compound, symmetry, system, method, remark, result
"(NH2 + H)/GaN(10-10) at full coverage (one NH2 atop each surface Ga, one H atop each surface N)", -, "band of the umbrella of CH3 bonded to Si (3 modes per cell) at the reacting site after the step N-H* + SiMe3(NMe2) → N-SiMe3* + HNMe2, A_cell = 1.0 nm²", r2SCAN+rVV10, not checked against measurements; the product may have lower forms, "infrared intensity I⊥ (per cell, field perpendicular to the surface plane) 18 km/mol"
surface reaction RhCl(PF3)2(ads) + Si(ads) → Rh(PF3)2(ads) + SiCl(ads) on Rh(211), -, -, harmonic transition-state theory on rev-vdW-DF2, "this method missed its lab check on barriers; a lower path, on which other bonds change too, may exist; the barrier may be far too high, as the path may not begin at the reactant's lowest pose", "300 °C reverse rate constant per site at unit coverages, log10(k/s⁻¹) -3.0"
gas-phase protolysis Ni(CH2CHCH2)Cp + CH3CH2OH → Ni(CH3CH2O)Cp + CH3CHCH2, -, -, ωB97X-D3(BJ), -, "entropy change from separated reactants to the triplet-path TS at 298 K and 1 bar -151.9 J/(mol K); ZPE correction to ΔH‡ (triplet surface, relative to separated reactants) -12.3 kJ/mol"
amorphous GeS2, -, "reaction S-S + HCl → S-Cl + H-S of one molecule with one S-S bond, at one 2.06 Å bond picked as typical, with the attacked S bonded to 1 S and 1 Ge, and the leaving S to 1 S and 1 Ge at an angle of 94° to the bond, in the product", r2SCAN+rVV10, a learned potential made the glass, partial charge of the attacked sulfur from Bader analysis -0.10 e; Bader charge on the leaving S atom -0.29 e; Bader charge on the Cl atom of the molecule -0.31 e; Bader charge on the transferred H atom 0.03 e
amorphous In-Ga oxide (In:Ga = 3:1), -, "In atom (bonded to 4 O; to 5 O without the defect; 2.99 Å from the defect) at interstitial H (charge -1; as a hydroxyl; nearest metals In at 2.5 Å, In at 2.6 Å, In at 2.8 Å, In at 3.0 Å and In at 3.3 Å)", r²SCAN, "not checked against measurements; a learned potential made the glass; it may ionize in a larger cell; metals trap two of the electrons, and in HSE06 such forms are almost never as stable as charge +1; without the cell's charged background, about 0.2 eV higher per unit of positive charge; with the core hole its sign may differ", "In 1s binding energy shift in the initial-state approximation, relative to the In mean in the pristine film 0.50 eV; In 1s binding energy shift in the initial-state approximation, relative to the same atom without the defect 0.33 eV"
B at the Σ11 (113)[1-10] symmetric tilt grain boundary in bcc W, -, solute concentration at the boundary of 1 atom/1.00 nm², r²SCAN, not checked against measurements, "solute segregation energy at the fracture surface, lowest-energy site of both surfaces, relative to an interstitial site in bulk W (negative means attraction to the surface) -3.88 eV"
amorphous In-Ga-Zn oxide (In:Ga:Zn = 1:3:6), -, "O atom (neighbours Ga at 1.86 Å (which has 4 O), Ga at 1.88 Å (4 O), Zn at 2.02 Å (4 O), Zn at 2.18 Å (4 O); H at 2.25 Å; 2.25 Å from the defect) at interstitial H (charge -1; as H on metal; nearest metals Zn at 1.7 Å, Ga at 1.9 Å, Zn at 2.1 Å, Ga at 2.4 Å and Zn at 2.9 Å)", LAK ΔSCF on r2SCAN geometries, "not checked against measurements; a learned potential made the glass; usually not the lowest form at this charge; without the cell's charged background, about 0.2 eV higher per unit of positive charge", ΔBE(O 1s) relative to the O mean in the defect-free film 0.68 eV
normal As-As bond close to the interface between Al2O3 and the As-terminated GaAs(001) surface, -, "1.0 Å into the GaAs from interface 1, the upper As-terminated (001) face of GaAs against Al2O3, total charge 0, reaction: As-As + NH3 → As-NH2 + H-As", RPBE, one path at one site in one model; the products have a lower arrangement; not checked against measurements, "FS energy referenced to the separated reactants, neutral site and gas-phase NH3 1.96 eV"
CaF2, Fm-3m, "La on Ca's site next to a vacancy of Ca, charge -1, atom: Ca with 8 F at 2.25 to 2.41 Å, 3.8 Å from the defect", r2SCAN ΔSCF, "such values missed their lab check, which had only other elements", Ca 2p core-electron binding energy shift (ΔCEBE) relative to the pristine lattice -0.68 eV; initial-state term of ΔEB(Ca 2p) (defective minus perfect crystal) -0.67 eV; core-hole screening component of the calcium 2p XPS chemical shift vs. the defect-free crystal -0.01 eV
"SiH2I2* → SiHI2* + H* on F-precovered, Si-terminated TaSi2(10-12) (15.7 F/nm²)", -, lateral cell area: 1.53 nm², optB88-vdW//rev-vdW-DF2, the same calculation in rev-vdW-DF2 missed its lab check on clean surfaces' barriers; the surface itself rearranges; it may split as it lands; the layer has a lower arrangement that the search missed; the layer rearranges into a lower form than its reference; the search may have missed a lower arrangement of the layer; may include a further rebuilding of the surface, activation energy (Ea) relative to the adsorbed reactant state 1.17 eV
"loss of N(CH3)2 from surface-bound AlH2(N(CH3)2), giving AlH2* + N(CH3)2*, on Al/Ru-terminated RuAl(110)", -, -, rev-vdW-DF2, -, "aluminum-nitrogen distance in the activated complex (bond being broken) 2.31 angstrom; rigid-slab imaginary frequency at the first-order saddle point, given as a positive number 121 cm-1; Bader charge on the adsorbate in the transition state (net) 0.14 e; zero-point energy contribution to the forward activation barrier -0.03 eV"
monoclinic hafnium oxide, -, "scandium–silicon defect pair (Sc_Hf–Si_Hf), charge -2, spin 1/2, about C1 symmetry, nucleus: O with 1 Si at 1.68 Å and 2 Hf at 2.11 to 2.19 Å, 1.68 Å from the atom with the most spin", DD-PBE0 on HSE06 geometries, -, ¹⁷O hyperfine coupling (Axx + Ayy + Azz)/3 -65.6 MHz; anisotropic part b of the ¹⁷O hyperfine interaction (A∥ = a_iso + 2b) -8.49 MHz; ¹⁷O CQ -3.24 MHz; spin density integrated over the atom's Voronoi cell 0.054 electrons
adsorbate-free AlN(10-10), -, "ordered monolayer of the thiol C6H5F9S (R-SH → RS* + H*, R = 1H,1H,2H,2H-perfluorohexyl, H* on a surface anion)", optB88-vdW on rev-vdW-DF2 geometries, this kind of calculation missed its lab check, "packing density with the lowest energy per molecule among 2.16, 2.59 and 3.24 2.16 molecules/nm²"
"CH3CH2OH* on C6H6-precovered Mo(110), 1.7 C6H6 nm⁻²", -, lateral cell area: 1.75 nm², rev-vdW-DF2, this method missed its lab check on clean surfaces; the clean surface's cell may differ in width, adsorption energy relative to that on the clean surface (positive = destabilized) 0.18 eV
SiF2N(CH3)2* → N(CH3)2* + SiF2* on the Si-terminated ZrSi2(021) surface (c < a < b), -, -, RPBE//rev-vdW-DF2, not checked against measurements, energy of reaction with all species adsorbed separately -0.26 eV
non-crystalline In–Ga–Zn oxide with [In]:[Ga]:[Zn] = 5:1:6, -, "Zn atom (bonded to 4 O; 2.81 Å from the defect) at an O vacancy (charge +2; the missing O was bonded to 2 In and 2 Zn; nearest metals Zn at 2.1 Å, In at 2.2 Å, In at 2.6 Å, Zn at 2.8 Å and Zn at 3.1 Å)", r²SCAN, "not checked against measurements; a learned potential made the glass; without the cell's charged background, about 0.2 eV higher per unit of positive charge; with the core hole its sign may differ", "Zn 1s binding energy shift in the initial-state approximation, relative to the Zn mean in the pristine film 0.55 eV; Zn 1s binding energy shift in the initial-state approximation, relative to the same atom without the defect 0.52 eV"
HZO, Pc, "carbon–nitrogen defect pair (C_O–N_O), polar orthorhombic phase, Hf and Zr in alternate (001) planes, charge +3, at a 4-fold site of O and a 3-fold site of O, C1 symmetry, local vibrational mode: the highest of 3, shared by the defect's C and N", RPBE at r2SCAN's lattice, "its lab check passed, but had no case like this; the structure may be metastable in r2SCAN", ω_harm 1389 cm-1
alpha-quartz silica, P3_221, "germanium–vacancy defect pair (Ge_Si–V_O), total spin moment of 1 μB in the +1 charge state and 0 μB in the 0 charge state, with a metastable structure in the 0 charge state", HSE, one charge is never the lowest (negative U), mass-weighted displacement ΔQ between charge states +1 and 0 3.37 amu^½ Å; maximum displacement of any atom between the q = +1 and q = 0 geometries 0.36 angstrom
bare Ir(111) surface, -, "ordered monolayer of the thiol C6H6S (R-SH → RS* + ½ H2, R = phenyl)", optB88-vdW on rev-vdW-DF2 geometries, this kind of calculation missed its lab check, "packing density with the lowest energy per molecule among 3.93, 4.49 and 5.24 3.93 molecules/nm²"
SiO2/Si(110) interface with a nearby oxygen vacancy, -, "site in the amorphous SiO2 film, 2.6 Å off interface 2, CN = 2 (Si)", HSE, one site in one model; a metastable level; the carrier is trapped on other atoms nearby; its rebonding leaves an atom further out short of a bond; this method missed its lab check, "unrelaxed charge transition level (+1 → +2, initial-state geometry) with respect to the valence band top of Si 0.00 eV; energy gained by relaxing the defect in charge state +2 from the geometry of charge state +1 0.20 eV; mass-weighted displacement ΔQ between charge states +2 and +1 2.3 amu^½ Å"
intermediate of the gas-phase ligand exchange Hf(CH3O)4 + SiH3N(CH3)2 → Hf(N(CH3)2)(CH3O)3 + SiH3OCH3, -, "total spin 0, having both the existing and the new bonds", ωB97X-D3(BJ), -, Hf–O distance (bond broken in the reaction) 2.07 angstrom; hafnium-oxygen bond order from Mayer analysis for the bond that the reaction breaks 0.62; Si–N distance (bond broken in the reaction) 1.82 angstrom; silicon-nitrogen bond order from Mayer analysis for the bond that the reaction breaks 0.82; Hf–N separation for the bond created by the reaction 2.36 angstrom; Mayer bond order for the hafnium–nitrogen bond established in the course of the reaction 0.36
"I/NbSi2(10-12) (adatom, Si-terminated surface, preadsorbed Nb at 16.9 nm⁻²)", -, lateral cell area: 1.53 nm², RPBE//rev-vdW-DF2, the same calculation in rev-vdW-DF2 missed its lab check on clean surfaces; the surface itself rearranges; the layer rearranges into a lower form than its reference; the layer is metastable, adsorbate binding energy (negative = attractive) -3.71 eV; adsorption energy relative to that on the clean surface (positive = destabilized) -1.46 eV
F diffusion along the coincidence interface of Rh(111) with Al-terminated α-Al2O3(0001), -, "3:1 coincidence cell, rotation angle 30°, Al2O3 strained by -2.2% and -2.2%", GGA-PBEsol, the same calculation in r2SCAN missed its lab check; an idealized interface; the cell's two interfaces act on each other across the thin layer, migration barrier of the F_Rh–V_Rh complex in the [-101] direction 2.21 eV; migration barrier of the F_Rh–V_Rh complex in the [1-21] direction 2.21 eV
the reaction Si2H6* → 2 SiH3* on Si-terminated tetragonal MoSi2(112) precovered with 3.6 (Cp) per nm², -, 1.65 nm² cell, harmonic transition-state theory on RPBE//rev-vdW-DF2, "the layer rearranges into a higher form than its reference, and a lower one may exist; the barrier may be too high, as the path starts above the reactants' lowest state; the search may have missed a lower arrangement of the layer", "300 °C reverse rate constant per site at unit coverages, log10(k/s⁻¹) -2.9"
silicon, -, "indium–sulfur defect pair (In_Si–S_Si), charge 0, spin 1/2, about C3v symmetry, nucleus: Si with 4 Si at 2.36 to 2.37 Å, 5.87 Å from the atom with the most spin, mean of 6 alike", PBEsol on HSE06 geometries, probably depends on the cell's size, spin density integrated over the atom's Voronoi cell 0.008 electrons
gas-phase DEA channel Ni(O2CH)2 + e⁻ → Ni(O2CH)⁻ + O2CH, -, -, CCSD(T)//ωB97X-D3(BJ), not checked against measurements; a ground state's spin is unsure, reaction threshold energy from thermochemistry at 0 K 3.75 eV
"H2O(ads) → OH(ads) + H(ads) on Ru(10-15) with 1.2 nm⁻² of preadsorbed 2,3-dimethylbutadiene", -, "1.69 nm² cell, dmbd: 2,3-dimethylbutadiene", harmonic transition-state theory on rev-vdW-DF2, this method missed its lab check on clean surfaces' barriers; any barrier to entering the layer is left out, "log₁₀ of the reaction probability per gas-surface collision at 300 °C, without blocking by the layer 0.0"
gaseous HfCl(NMe2)3, -, name: chlorotris(dimethylamido)hafnium, binary-encounter-Bethe (BEB) theory on G0W0 levels//ωB97X-D3(BJ), not checked against measurements, total EI cross section (10 eV) 0.747 Å²; total EI cross section (12 eV) 2.18 Å²; total EI cross section (15 eV) 5.79 Å²; total EI cross section (20 eV) 13.4 Å²; total EI cross section (30 eV) 24.2 Å²; total EI cross section (50 eV) 32.7 Å²
silicon carbodiimide nitride, Aea2, tin-on-carbon substitution, DD-RSH-CAM, -, (0/+1) level relative to the valence band maximum 1.76 eV; (0/+1) level's depth below the conduction band minimum 5.70 eV; (-1/0) level relative to the valence band maximum 3.55 eV; (-1/0) level's depth below the conduction band minimum 3.91 eV; (-2/-1) level relative to the valence band maximum 4.64 eV; (-2/-1) level's depth below the conduction band minimum 2.81 eV
purple plague, Fm-3m, zirconium-on-aluminum substitution, r²SCAN, -, q_Bader(Zr) 1.68 e; μ(Zr) 0 μ_B; relaxation volume 10.4 Å3; shortest zirconium-gold distance 2.69 angstrom; shortest zirconium-aluminum distance 3.06 angstrom
diffusion of the interstitial O along the Σ11 (113)[1-10] symmetric tilt grain boundary in L12 Al3Sc, -, -, GGA-PBEsol, not checked against measurements, "[1-10] migration barrier 1.01 eV; [33-2] migration barrier 1.33 eV; lowest-direction migration energy relative to bulk 0.58 eV; migration barrier in the easiest direction minus the bulk's, plus the segregation energy -0.47 eV"
amorphous In-Ga-Zn oxide (In:Ga:Zn = 10:1:1), -, "O atom (bonded to 1 In, 1 Ga and 1 Zn at 1.80 to 2.12 Å), defect-free, quenched sample 6", r²SCAN, such values missed their lab check; a learned potential made the glass, ¹⁷O NMR quadrupolar coupling parameter C_Q 5.36 MHz; ηQ 0.86